DFT results

| formula | system | method | remark | lg of the substrate-to-substrate uptake rate ratio, Ru(0001) divided by SiO2, T = 150 °C | lg of the substrate-to-substrate uptake rate ratio, Ru(0001) divided by SiO2, T = 250 °C | lg of the substrate-to-substrate uptake rate ratio, Ru(0001) divided by SiO2, T = 350 °C |
|---|---|---|---|---|---|---|
| clean ruthenium (0001) versus OH-terminated amorphous SiO2 (4.1 OH/nm²) | initial uptake of dicarbonyl(cyclopentadienyl)(ethyl)ruthenium after the inhibitor aniline (100 Pa; a layer with a one-molecule gap in each cell wherever it stays), precursor at 10 Pa | transition-state theory on rev-vdW-DF2//r2SCAN+rVV10 (no better than guessing on published processes) | this method missed its lab check on sticking probabilities; first steps on ideal surfaces, not a film's selectivity; one patch of a glass that a learned potential made; the slab has a lower form; this approach missed its lab check on selectivity; uptake on Ru(0001) may be too high; uptake on SiO2 is rough | 6.7 | 6.4 | 6.2 |